r2SCAN shifted to the HSE06 gap gives Hg2VO3(PO4) (space group Cm, no. 8) a photon energy at which the direct absorption coefficient reaches 1 μm⁻¹ of 3.90 eV, a calculated absorption threshold measured from the band-gap energy of 0.52 eV, a photon energy at which the direct absorption coefficient reaches 10 μm⁻¹ of 3.94 eV, a direct contribution to the absorption coefficient at 589 nm of 0.00 per μm and an ideal PCE at 0.5 μm absorber thickness (direct transitions only) of 0.1 %.